First-principles data

rhombohedral NbO6Pu (R-3) by r2SCAN => formation enthalpy -2.44 eV atom⁻¹
monoclinic Ca2HfO6W (P21/c) by r²SCAN+U => formation enthalpy -3.17 eV atom⁻¹
triclinic AgCl6Sn2Tl (P1) by r²SCAN+rVV10 => formation enthalpy -1.08 eV atom⁻¹
orthorhombic PdPt3Ti2 (Cmmm) by r2SCAN => formation enthalpy -0.89 eV atom⁻¹
hexagonal CaGa6Ni4 (P-6m2) by r2SCAN => formation enthalpy -0.40 eV atom⁻¹
orthorhombic CoCrHf (Amm2) by r2SCAN => formation enthalpy -0.08 eV atom⁻¹
rhombohedral Br6Cs4Mn (R-3c) by r²SCAN+U+rVV10 => formation enthalpy -1.85 eV atom⁻¹
Ru2HfSi (P4/mmm) by r2SCAN => formation enthalpy -0.77 eV atom⁻¹
monoclinic AuGe3La2 (C2/m) by r2SCAN => formation enthalpy -0.89 eV atom⁻¹
hexagonal LaPPt (P63/mmc) by r2SCAN => formation enthalpy -1.55 eV atom⁻¹
trigonal Cs2Gd2S3Se (P3m1) by r²SCAN+rVV10 => formation enthalpy -2.10 eV atom⁻¹
tetragonal Mo3RuV2 (I41/amd) by r2SCAN => formation enthalpy -0.12 eV atom⁻¹
monoclinic SrIBr (strontium bromoiodide) (C2/m) by r²SCAN+rVV10 => formation enthalpy -2.14 eV atom⁻¹
monoclinic C7H4S3 (C2/c) by r²SCAN+rVV10 => formation enthalpy 0.08 eV atom⁻¹
Na3AsSe3 (P213) by r²SCAN+rVV10 => formation enthalpy -0.95 eV atom⁻¹
monoclinic SrY5 (Cm) by r2SCAN => formation enthalpy 0.09 eV atom⁻¹
tetragonal Ag5CaSc4 (P4/mmm) by r2SCAN => formation enthalpy -0.26 eV atom⁻¹
monoclinic CoCu3F12Rb2 (C2/m) by r²SCAN+U => formation enthalpy -2.22 eV atom⁻¹
rhombohedral BEuN2 (R-3c) by r2SCAN => formation enthalpy -1.27 eV atom⁻¹
tetragonal ordered Cs0.5Rb0.5Br (P4/mmm) by r²SCAN+rVV10 => formation enthalpy -1.99 eV atom⁻¹
orthorhombic Ag4Ge2Sc3Si2 (Immm) by r2SCAN => formation enthalpy -0.41 eV atom⁻¹
tetragonal As4Ba8H2O (I4/mmm) by r²SCAN+rVV10 => formation enthalpy -1.42 eV atom⁻¹
tetragonal Co2PSi3 (P-4m2) by r2SCAN => formation enthalpy -0.37 eV atom⁻¹
triclinic C4H14MoN2S4 (P-1) by r²SCAN+rVV10 => formation enthalpy -0.31 eV atom⁻¹
AgPdSe4 (P2/c) by r2SCAN => formation enthalpy -0.15 eV atom⁻¹
monoclinic AuGaNSr2 (P21/m) by r2SCAN => formation enthalpy -0.72 eV atom⁻¹
monoclinic GeHNa (P21/m) by r2SCAN => formation enthalpy -0.17 eV atom⁻¹
monoclinic Bi4HgS6Se (C2/m) by r²SCAN+rVV10 => formation enthalpy -0.41 eV atom⁻¹
orthorhombic Br4Ga2Pb (Cmmm) by r²SCAN+rVV10 => formation enthalpy -0.69 eV atom⁻¹
hexagonal Ir3SiY2 (P63/mmc) by r2SCAN => formation enthalpy -1.00 eV atom⁻¹
monoclinic C5H5BrCuIN2 (P21/c) by r²SCAN+rVV10 => formation enthalpy -0.07 eV atom⁻¹
CdSn2S3 (Imm2) by r²SCAN+rVV10 => formation enthalpy -0.53 eV atom⁻¹